First-principles data

pristine iridium (111) substrate, surface Ir atom (bonded to 9 Ir, and to Ti of the adsorbate; level with the adsorbate-free surface's top heavy atom) beside intact adsorbed Ti(OMe)4, at a coverage of 0.98/nm² by RPBE ΔSCF on r²SCAN+rVV10 geometries (remark: its lab check passed, but had no case like this) => Ir 4f7/2 BE (vs. E_F, one-point calibration to experiment) 60.41 eV, Ir 4f7/2 CLS relative to the substrate component -0.40 eV